evGW0@PBEsol predicts that Br₂I₄Sn₃ [P-3m1] (P = 2 GPa) has a computed smallest valence-to-conduction band gap at the same k-point of 2.301 eV.